Simulation summary

Hf3ZnO (No. 63) / derived from r2SCAN and from the RPA on formation and cohesion (on r2SCAN's orbitals) / absolute deviation of the functional's formation energy E_f from the RPA value: 0.089 eV/atom
Sr2CuCrO3S (No. 129) / r²SCAN / volume: 14.6 Å^3/atom
CsLu4F13 (No. 8) / r2SCAN0 / total magnetic moment per atom: 0.00 μB per atom
Ca2Sb (I4/mmm) / r2SCAN+rVV10 / theoretical density: 3.59 g/cm^3 / energy relative to competing phases: -3 meV per atom / cohesive energy: 3.47 eV/atom; vs experiment: Ca2Sb (I4mm): density = 3.65 g/cm³ (single crystal)
Th4NSe3 (Cmmm) / r²SCAN / formation energy: -1.63 eV/atom
TiNiGa (No. 189) / r²SCAN (remark: the magnetic order is undecided) / max. atomic moment: 0.20 μB / saturation magnetisation μ_0M_s: 0.10 T / unsigned degree of spin polarisation at EF: 55 % / energy of the lowest non-ferromagnetic order relative to the ferromagnetic state: 2 meV per magnetic atom
Sr2P2S6 (No. 14) / the RPA on formation and cohesion (on r2SCAN's orbitals) / E_coh (RPA): 3.94 eV/atom / ACFDT-RPA formation energy: -1.33 eV/atom
Pr3OsSi (No. 69) / r²SCAN / formation energy: -0.26 eV/atom
nickel(II) selenite (NiSeO3) (No. 62) / r2SCAN+U+rVV10 / shear modulus: 68.6 GPa / Young's modulus of elasticity: 173 GPa
strontium metasilicate (SrSiO3) (No. 2) / a fit to the RPA's screening (on r2SCAN's bands) / range-separation parameter μ: 1.40 Å⁻¹
InTeS (Pc) / r2SCAN+rVV10 / total magnetic moment per atom: 0.00 μB per atom
Cd4Se3S (No. 31) / r²SCAN / computed Eg: 1.22 eV